α-quartz germanium oxide, Ge-site Al, charge 0, spin 1/2, about C1 symmetry, nucleus: Ge with 4 O at 1.72 to 1.82 Å, 1.82 Å from the atom with the most spin | DD-PBE0 on HSE06 geometries (remark: HSE06, which gave the structure, may spread the hole too far) | ⁷³Ge quadrupolar coupling constant -42.3 MHz | ∫(ρ↑ − ρ↓) dV over the atom's Voronoi cell -0.009 electrons